Simulation summary

[DFT (r2SCAN)] HfIr6Sc3Zr2 in Cmmm: ΔEf = -1.0 eV per atom
[DFT (LDA)] Co2MoNi in Fmmm: D(E) averaged from about 0.4 eV below to about 0.4 eV above EF = 1.177 states/eV per atom
[PET-MAD-S 1.6 (machine-learned potential)] In3La2MgSr2 in R3m: bulk modulus B = 37 GPa
[DFT (PBEsol)] CrPt6Sb in P4/mmm, neutral Cr vacancy, 32-atom host supercell, chemical potentials taken from the elemental phases: formation energy = 1.1 eV
[hybrid DFT (HSE06)] AuIn4Ni in P4/mmm, (101) surface plane, 14.6 Å thick film: work function = 4.0 eV
[DFT (LDA)] CuIrO6Sr2 in I4/m, (100) surface plane, 5.3 Å thick film (remark: not the ground state; doubtful: it includes the strain energy of another functional's geometry): surface energy σ = 1.3 J m-2
[r2SCAN+SOC] Pt2SSe7Ti2 in P3m1, neutral S on the Se site (site 4 of 7), supercell of 36 atoms: D(E) averaged from about 0.4 eV below to about 0.4 eV above EF = 0.306 states/eV per atom
[DFT (PBEsol)] CuIn3Sc12 in P4/mmm, Cd atom occupying an In lattice site (site 1 of 2), 1/6 substitution: largest on-site spin moment = 0.342 Bohr magnetons